With r2SCAN meta-GGA, we obtain for N in an interstitial position in platinum dialuminide (PtAl2) [Fm-3m, No. 225] (ground-state interstitial configuration, 4 Al nearest neighbours of N, Pt host atoms displaced from ideal positions) a ħω_min of the three N normal modes (frozen host) of 42 meV, an energy quantum of the second-highest of the three localised nitrogen vibrations with the host held fixed of 61 meV and a vibrational quantum hν of N in a rigid host (stiffest of three modes) of 61 meV.